DFT results

PBE+D3(BJ) gives a Cl-for-Se substitution in BiSb₃SeTe₅ (R3m) (1 out of 4) a substitution energy of -0.19 eV.
SevenNet-0 (machine-learned potential) gives Cu substituting for Zn (site 1 of 2) in MgZn2O3 (P3m1) (1 in 8) a substitution energy of 2.38 eV.
PBE gives I substituting for Se (site 4 of 4) in Cd7HgSe6Te2 (Amm2) (1 in 12) (remark: doubtful: it includes the strain energy of another functional's geometry) a substitution energy of 0.57 eV.
PW91 predicts that a Sb-for-Pb substitution in PbSiC₂ (R3m) ((0001) biaxial strain ε∥ = -1% (ordered-cell indexing), 1 of 7 sublattice sites) (remark: doubtful: it includes the strain energy of another functional's geometry) has a substitution energy of -0.64 eV.
PBEsol predicts that a Zn-for-Na substitution (11-fold site) in hexagonal sodium antimonide (P6₃/mmc) (1 out of 18) has a substitution energy of 1.39 eV.
PBEsol gives a Mn-for-Ti substitution (site 2 of 3) in Ti₃WAl₈ (Amm2) (1 out of 9) a substitution energy of 1.28 eV.
r2SCAN gives an Au-for-Co substitution in CoNi (P-6m2) (1 out of 18) (remark: doubtful: it includes the strain energy of another functional's geometry) a substitution energy of 1.03 eV.
PBE+D3(BJ) gives a Sn-for-As substitution in RbSr₃AsSe₂ (P4/mmm) (1 out of 4) a substitution energy of 1.58 eV.
rVV10 predicts that a Cl-for-Se substitution (site 1 of 2) in Sn₄S₃Se₂Te₃ (Pm) (1 out of 4) (remark: doubtful: it includes the strain energy of another functional's geometry) has a substitution energy of -1.06 eV.
r2SCAN gives a Hf-for-Zr substitution in ZrTa₄C₅ (R-3m) (1 out of 4) (remark: doubtful: two programs disagree under PBEsol) a substitution energy of -0.22 eV.
r2SCAN predicts that an In-for-Mg substitution in MgCd₂Se₃ (P2₁) (1 out of 4) has a substitution energy of 2.49 eV.
MACE-MPA-0 (machine-learned potential) gives a Bi-for-W substitution in NbWSe₃Te (P3m1) (1 out of 4) (remark: doubtful: it includes the strain energy of another functional's geometry) a substitution energy of 2.77 eV.